- trigonal In9Al2GaSe12 (space group P31m): rev-vdW-DF2 (remark: doubtful: it includes the strain energy of another functional's geometry) energy of mixing from In3GaSe4 and In3AlSe4 in the P3m1 structure -1.679 meV/atom